- the gas-phase dissociative electron attachment e⁻ + Hf(OMe)4(OH2) → Hf(OMe)3(OH2)⁻ (as loosely held pieces) + OCH3: ωB97M-V//ωB97X-D3(BJ) (remark: not checked against measurements) thermodynamic threshold energy at 0 K 4.80 eV
- dissociative electron attachment to gas-phase GaH₂I yielding H⁻ and GaHI: CCSD(T)//ωB97X-D3(BJ) (remark: not checked against measurements) thermodynamic threshold energy at 0 K 2.56 eV
- gas-phase ion-pair formation e⁻ + NiCpH → NiH⁺ + Cp⁻ + e⁻: r2SCAN-D4//ωB97X-D3(BJ) (remark: not checked against measurements) thermodynamic threshold energy at 0 K 9.94 eV
- the gas-phase dissociative electron attachment e⁻ + Si(O)HBr → SiHBr + O⁻: B2GP-PLYP-D3(BJ)//ωB97X-D3(BJ) (remark: not checked against measurements) thermodynamic threshold energy at 0 K 4.65 eV
- the gas-phase ion-pair formation e⁻ + MnOF → MnF⁺ + O⁻ + e⁻: PBE0-D3(BJ)//ωB97X-D3(BJ) (remark: not checked against measurements) thermodynamic threshold energy at 0 K 10.64 eV
- the gas-phase dissociative electron attachment e⁻ + TiCl3Br → TiCl2Br⁻ + Cl: ωB97M-V//ωB97X-D3(BJ) (remark: not checked against measurements; unsure, as CCSD(T) disagrees) thermodynamic threshold energy at 0 K 1.33 eV
- the gas-phase dissociative electron attachment e⁻ + RuBr → Ru + Br⁻: B2GP-PLYP-D3(BJ)//ωB97X-D3(BJ) (remark: not checked against measurements; includes a large, rough spin-orbit shift; an atom's spin-orbit lowering may be too small) thermodynamic threshold energy at 0 K 0.00 eV
- the gas-phase dissociative electron attachment e⁻ + RhHCl → RhH⁻ + Cl: B2GP-PLYP-D3(BJ)//ωB97X-D3(BJ) (remark: not checked against measurements; spin-contaminated) thermodynamic threshold energy at 0 K 2.54 eV
- electron-attachment-induced fragmentation of vapor-phase AsHI into AsI⁻ and neutral H: PBE0-D3(BJ)//ωB97X-D3(BJ) (remark: not checked against measurements) thermodynamic threshold energy at 0 K 1.24 eV
- gas-phase EI fragmentation pathway TaCl₅(OH₂) + e⁻ → TaCl₄(OH₂) + Cl⁺ + 2e⁻: PBE0-D3(BJ)//ωB97X-D3(BJ) (remark: not checked against measurements) thermodynamic threshold energy at 0 K 16.64 eV
- fragmentation of gaseous IrO(OH) into IrO and OH⁻ upon electron capture: r2SCAN-D4//ωB97X-D3(BJ) (remark: not checked against measurements; a ground state's spin is unsure) thermodynamic threshold energy at 0 K 3.04 eV
- gas-phase dissociative electron attachment e⁻ + MoCl2(NMe2) → MoCl2 + NMe2⁻: ωB97M-V//ωB97X-D3(BJ) (remark: not checked against measurements) thermodynamic threshold energy at 0 K 2.85 eV
- the gas-phase dissociative ionization e⁻ + AlPhCl → AlCl + Ph⁺ + 2 e⁻: PBE0-D3(BJ)//ωB97X-D3(BJ) (remark: not checked against measurements) thermodynamic threshold energy at 0 K 10.22 eV
- gas-phase ion-pair formation e⁻ + SbMe2(NCO) → SbMe(NCO)⁺ + CH3⁻ + e⁻: B2GP-PLYP-D3(BJ)//ωB97X-D3(BJ) (remark: not checked against measurements) thermodynamic threshold energy at 0 K 10.25 eV
- the gas-phase dissociative ionization e⁻ + BF → B + F⁺ + 2 e⁻: PBE0-D3(BJ)//ωB97X-D3(BJ) (remark: not checked against measurements) thermodynamic threshold energy at 0 K 25.10 eV
- gas-phase dissociative ionization e⁻ + AsMe2Ph → AsMePh + CH3⁺ + 2 e⁻: r2SCAN-D4//ωB97X-D3(BJ) (remark: not checked against measurements) thermodynamic threshold energy at 0 K 12.53 eV
- dissociative electron attachment to gas-phase Ti(SH) giving SH⁻ and Ti: ωB97M-V//ωB97X-D3(BJ) (remark: not checked against measurements; a ground state's spin is unsure) thermodynamic threshold energy at 0 K 0.82 eV
- gas-phase dissociative ionization e⁻ + ZrCl3(NMe2) → ZrCl3 + NMe2⁺ + 2 e⁻: r2SCAN-D4//ωB97X-D3(BJ) (remark: not checked against measurements; a ground state's spin is unsure; the ion is taken intact, though it has a lower isomer) thermodynamic threshold energy at 0 K 12.30 eV
- gas-phase dissociative ionization e⁻ + Mg(tBu)Cl → MgCl⁺ + tBu + 2 e⁻: B2GP-PLYP-D3(BJ)//ωB97X-D3(BJ) (remark: not checked against measurements) thermodynamic threshold energy at 0 K 9.76 eV
- gas-phase dissociative electron attachment e⁻ + Ir(EtCp) → Ir⁻ + EtCp: B2GP-PLYP-D3(BJ)//ωB97X-D3(BJ) (remark: not checked against measurements) thermodynamic threshold energy at 0 K 1.65 eV
- the gas-phase dissociative ionization e⁻ + Cu(OH)(Me-amd) → Cu(Me-amd) + OH⁺ + 2 e⁻, Me-amd: N,N'-dimethylacetamidinato: B2GP-PLYP-D3(BJ)//ωB97X-D3(BJ) (remark: not checked against measurements; the double hybrid and the other functionals disagree) thermodynamic threshold energy at 0 K 15.54 eV
- electron-induced ionization and fragmentation of an isolated Ir(OAc) molecule into atomic iridium and a rearranged OAc⁺ ion (2 outgoing electrons): CCSD(T)//ωB97X-D3(BJ) (remark: not checked against measurements; a ground state's spin is unsure) thermodynamic threshold energy at 0 K 10.84 eV
- gas-phase ion-pair dissociation e⁻ + GaCl(OH₂) → Ga(OH₂)⁺ + Cl⁻ + e⁻: PBE0-D3(BJ)//ωB97X-D3(BJ) (remark: not checked against measurements) thermodynamic threshold energy at 0 K 6.47 eV
- gas-phase EI fragmentation pathway S₂F₂ + e⁻ → SSF + F⁺ + 2e⁻, parent molecule: disulfur difluoride: r2SCAN-D4//ωB97X-D3(BJ) (remark: not checked against measurements) thermodynamic threshold energy at 0 K 20.67 eV
- gas-phase ion-pair formation e⁻ + AlMe2Et → AlMe2⁺ + C2H5⁻ + e⁻: r2SCAN-D4//ωB97X-D3(BJ) (remark: not checked against measurements) thermodynamic threshold energy at 0 K 9.67 eV
- electron-attachment-induced fragmentation of vapor-phase SiH₃Br into SiH₃⁻ and neutral Br: B2GP-PLYP-D3(BJ)//ωB97X-D3(BJ) (remark: not checked against measurements) thermodynamic threshold energy at 0 K 2.62 eV
- the gas-phase dissociative electron attachment e⁻ + SiH(NMe2)3 → Si(NMe2)3⁻ + H: B2GP-PLYP-D3(BJ)//ωB97X-D3(BJ) (remark: not checked against measurements) thermodynamic threshold energy at 0 K 2.99 eV
- electron-attachment-induced fragmentation of vapor-phase SiHF₂Cl into SiHFCl⁻ and neutral F: ωB97M-V//ωB97X-D3(BJ) (remark: not checked against measurements) thermodynamic threshold energy at 0 K 4.68 eV
- gas-phase ion-pair dissociation e⁻ + CF₃SH → CF₂SH⁺ + F⁻ + e⁻, parent molecule: trifluoromethanethiol: PBE0-D3(BJ)//ωB97X-D3(BJ) (remark: not checked against measurements) thermodynamic threshold energy at 0 K 9.44 eV
- the gas-phase ion-pair formation e⁻ + AsI → As⁺ + I⁻ + e⁻: CCSD(T)//ωB97X-D3(BJ) (remark: not checked against measurements; an atom's spin-orbit lowering may be too small) thermodynamic threshold energy at 0 K 8.77 eV
- gas-phase dissociative ionization e⁻ + GaMe2(PH3) → GaMe2⁺ + PH3 + 2 e⁻: ωB97M-V//ωB97X-D3(BJ) (remark: not checked against measurements) thermodynamic threshold energy at 0 K 6.10 eV
- e + WHF₂ → F + WHF+ + 2e (dissociative ionization, gas phase): B2GP-PLYP-D3(BJ)//ωB97X-D3(BJ) (remark: not checked against measurements; a ground state's spin is unsure) thermodynamic threshold energy at 0 K 14.15 eV